diffusion of the Al vacancy along the Σ7 (321)[-111] symmetric tilt grain boundary in CsCl-type RuAl
functional: RPBE
remark: not checked against measurements; not relaxed in its magnetic state
migration barrier in the easiest direction minus the bulk's: 0.00 eV
migration barrier in the easiest direction minus the bulk's, plus the segregation energy: -1.42 eV

diffusion of the Co self-interstitial along the Σ3 (112)[1-10] symmetric tilt grain boundary in fluorite CoSi2
functional: DFT-PBEsol
remark: not checked against measurements; a path might leave an antisite behind; not relaxed in its magnetic state
migration barrier in the easiest direction minus the bulk's: -0.87 eV
migration barrier in the easiest direction minus the bulk's, plus the segregation energy: -1.22 eV

diffusion of the Si self-interstitial along the Σ11 (113)[1-10] symmetric tilt grain boundary in fluorite NiSi2
functional: RPBE
remark: not checked against measurements; the defect's lowest form includes an antisite, and might come apart
migration barrier in the easiest direction minus the bulk's: 0.19 eV
migration barrier in the easiest direction minus the bulk's, plus the segregation energy: -2.64 eV

diffusion of the Co vacancy along the coincidence interface of B20 CoSi(001) with TiN(001), matched at 4:9 surface cells, rotated by 0°, TiN strained by -2.4% and -2.4%
functional: DFT-r2SCAN
remark: this method missed its lab check; an idealized interface; the host has moments that may be an artifact; not relaxed in its magnetic state; the saddle's electronic state is unsure; the interface was relaxed in a higher electronic state
migration barrier in the easiest direction minus the bulk's: -1.11 eV
migration barrier in the easiest direction minus the bulk's, plus the segregation energy: -1.26 eV

diffusion of the Si self-interstitial along the metastable form of the coincidence interface of Si-terminated NiSi2(111) with N-terminated TiN(111), matched at 7:12 surface cells, rotated by 10.9°, TiN strained by -2.8% and -2.8%
functional: DFT-r2SCAN
remark: this method missed its lab check; an idealized interface; a path might leave an antisite behind; the defect's lowest form includes an antisite, and might come apart; the clean interface may be only metastable
migration barrier in the easiest direction minus the bulk's: 0.28 eV
migration barrier in the easiest direction minus the bulk's, plus the segregation energy: -3.88 eV